Computed values

DFT (r2SCAN) gives SrMg2As2 [P-3m1] a mass per unit volume of 3.80 g/cm3, a formation energy with respect to competing phases of -125 meV per atom and a cohesion energy of 3.35 eV per atom.
When CuCr2Se4 (Fd-3m) is measured, the saturation moment per atom is 0.706 μB (spinel, 4 K). DFT (r2SCAN) predicts that CuCr2Se4 [Fd-3m] has a net magnetization of 0.8 μ_B/atom.